Q: What does PBEsol give for Mg3 O5 Zn2 [R-3m]?
A: The lattice constant a is 3.001 Å and the lattice constant c is 36.55 Å.